First-principles data

PBEsol run on IrZr (space group Pnma) finished: line resistivity at 8 nm linewidth and 300 K (square cross-section) = 55.5 uOhm cm
PBEsol run on Ti5N4 (space group I4/m) finished: line resistivity at 8 nm linewidth and 300 K (square cross-section) = 52.1 uOhm cm